## PbClF(001)/Li₃P(10-11)
r²SCAN+rVV10 results
interface separation energy: 0.731 J m⁻²
minimum atom–atom distance between film and substrate: 2.36 Å
interface dipole barrier: 1.88 eV

## hexagonal La(0001)/Bi(0001), lattice match 2
r²SCAN+rVV10 results
interface separation energy: 1.25 J m⁻²
minimum atom–atom distance between film and substrate: 3.13 Å
interfacial contact potential: -0.818 eV

## AgLaOS(001)/rhombohedral BaTiO₃(11-20)
r²SCAN+rVV10 results
interface separation energy: 0.755 J m⁻²
minimum atom–atom distance between film and substrate: 2.22 Å
interface dipole barrier: 0.191 eV

## AlAs(110)/BiOCl(001)
r²SCAN+rVV10 results
interface separation energy: 0.306 J m⁻²
minimum atom–atom distance between film and substrate: 2.51 Å
interface dipole barrier: 0.492 eV